CuZn2AlSe4 (I-42m), Zn vacancy, in the growth that favours it most by r²SCAN with HSE06 band edges (remark: further charges may be stable) => energy of formation for net charge -1 with the electron chemical potential at the VBM 1.87 eV, energy of formation for net charge -2 with the electron chemical potential at the VBM 2.74 eV